Calculated properties

compound; symmetry; functional; real part of the refractive index at 589 nm with the electric field perpendicular to c; refractive index along the c axis at 589 nm
rhombohedral Be1 S2 Zn1; R3m, no. 160; r²SCAN shifted to the HSE06 gap; 2.31; 2.35